Calculated properties

- rock-salt magnesium oxide, point defect Ga_Mg, most stable geometry for each charge state: DFT-r2SCAN (remark: not checked against measurements) triply degenerate eigenvalue of the elastic dipole tensor (q = +1, EF = Ev, > 0 for dilatation of the crystal) -0.5 eV
- polar Pca2₁ ZrO₂ containing Gd on 6.25% of cation sites together with compensating O-site vacancies on 1.56% of O sites, (001) thin film, 0% epitaxial strain, one Zr₃₀Gd₂O₆₃ SQS supercell, lowest unconstrained path found for ferroelectric switching of 32 f.u.: DFT-r2SCAN (remark: not checked against measurements) transition-state energy for polarization switching, relative to the initial polar state 18.5 meV per formula unit
- clean NiAl(110), Zn atom (bonded to 2 C, and to 2 Al of the surface) of intact adsorbed ZnMe2, θ = 1.08 nm⁻²: RPBE ΔSCF on r²SCAN+rVV10 geometries (remark: not checked against measurements; at best metastable, as a reacted form is lower) core-level Zn 2p3/2 binding-energy shift (relative to Zn bonded to 2 C in gaseous ZnMe2, after adding the adsorbate-free surface's work function) -2.73 eV
- the aqueous oxidation of the Si-Si bond of SiH(OH)-Si on an edge of a ten-atom cage cut from silicon and capped with H, as on a (100) face (a cluster model of silicon) by peracetic acid, 3 further explicit waters, etchant at 1 mol/L, multistep oxidation: r²SCAN-D4/SMD//B3LYP-D4 (remark: this method missed its lab check) complexation free energy at 25 °C (reactant complex minus separated reactants) 13.7 kJ mol⁻¹, Gibbs energy change at 25 °C on going from the separated reactants to transition state 1 (Si-O formation accompanied by 3 H transfers) 59.8 kJ mol⁻¹, G(adduct intermediate) − G(separated reactants) at 25 °C 40.8 kJ mol⁻¹, Gibbs energy of the second transition state relative to the separated reactants (2 Si-O bonds form, Si-Si breaks and O-O breaks, 25 °C) 44.1 kJ/mol, G_rel of the product complex (25 °C, reference: infinitely separated reactants) -477.2 kJ mol⁻¹